First-principles data

1. a-HfO₂ surface covered with fluorine at 6.7 atoms/nm², (cyclopentadienyl)tris(dimethylamido)hafnium adsorbed, 1.19 nm² supercell: transition-state theory on r2SCAN+rVV10 (remark: not checked against measurements; one patch of a glass that a learned potential made; the slab has a lower form) Arrhenius activation energy of molecular desorption (250 °C) 2.20 eV, log10 of the prefactor of molecular desorption in s⁻¹ (250 °C) 23.1, log10 of the rate constant of molecular desorption in s⁻¹ (150 °C) -3.1, log10 of the rate constant of molecular desorption in s⁻¹ (250 °C) 1.9, log10 of the rate constant of molecular desorption in s⁻¹ (350 °C) 5.3, log10 of the rate constant of molecular desorption in s⁻¹ (450 °C) 7.7
2. bare TiN(100), MoO2Cl2 adsorbed on a full inhibitor layer of pyrrole (bound by pyrrole → C4H4N* + ½ H2; 3.9 per nm²), less one molecule per cell,, 1.78 nm² cell: transition-state theory on rev-vdW-DF2//r2SCAN+rVV10 (remark: not checked against measurements; with estimated vibrations) Arrhenius activation energy of molecular desorption (400 °C) 3.01 eV, log10 of the rate constant of molecular desorption in s⁻¹ (250 °C) -9.9, log10 of the rate constant of molecular desorption in s⁻¹ (400 °C) -3.4, log10 of the rate constant of molecular desorption in s⁻¹ (550 °C) 0.7
3. pristine W(110), reaction Hf(NMe2)4 → Hf(NMe2)3* + NMe2* (Hf(NMe2)4 = tetrakis(dimethylamido)hafnium) at a full inhibitor layer of dichlorodimethylsilane (bound by SiMe2Cl2 → SiC2H6* + 2 Cl*; 2.0 per nm²), 1.48 nm² supercell: r2SCAN+rVV10 (remark: the inhibitors move aside, over an unknown barrier) reacting Hf-N distance at the transition state 2.58 Å, reacting N-W distance at the transition state 2.20 Å
4. methyl-functionalized amorphous SiO₂ representing SiOCH (Si-CH₃ density 2.8 nm⁻², OH density 1.4 nm⁻²) after the surface reaction O-H* + WCl₅ → O-WCl₄* + HCl, reaction WCl4* + H2 → WHCl3* + HCl, 1.45 nm² slab cell, gas phase at 10 Pa: transition-state theory on rev-vdW-DF2//r2SCAN+rVV10 (remark: not checked against measurements; one patch of a glass that a learned potential made; the reference surface relaxed to a lower form; the slab may have a lower form) Arrhenius activation energy of the reaction from the adsorbed state (250 °C) 0.97 eV, log10 of the rate constant of the reaction from the adsorbed state in s⁻¹ (250 °C) -0.3, log10 of the reverse rate constant in s⁻¹ (250 °C) 9.6, Arrhenius activation energy of desorption of the gaseous product (250 °C) 0.24 eV, log10 of the rate constant of desorption of the gaseous product in s⁻¹ (250 °C) 12.4, log10 of the reaction probability per collision (250 °C) -12.4